Computed values

crystal, symmetry, method, ε_∞, lowest optical phonon frequency at Γ [cm-1], max. Gamma-point phonon frequency (incl. LO/TO splitting) [cm-1]
W2Ca3O9, R-3c, HSE06 hybrid DFT, 4.23, 31, 916
MgCdSe2, P-4m2, HSEsol, 5.13, 62, 323
SnLi2Se3, Cc, r2SCANh, 4.90, 46, 389
Sr4BaO5, C2/m, r2SCANh, 3.47, 79, 473
YBiO4, P2/c, r2SCANh, 4.95, 32, 674
CdCu2O4, I4_1/a, r2SCANh, 7.85, 132, 731
Sr2SiS4, P2_1/m, r2SCANh, 4.24, -30, 581
NdScO3, Pnma, PBE0, 4.22, 91, 675